First-principles data

compound & system & functional & Al-C distance in the transition state (breaking bond) [Å] & magnitude of the transition state's imaginary frequency (rigid slab) [cm-1] & net Bader charge on the adsorbate in the transition state [e] & zero-point correction to the forward barrier [eV] \\
\hline
reaction Al(CH3CH(CH2)CH3)(acac)* → Al(acac)* + CH3CH(CH2)CH3* on Al-terminated NiAl(100) & acac: acetylacetonate & rev-vdW-DF2 & 2.87 & 65 & -2.26 & -0.02 \\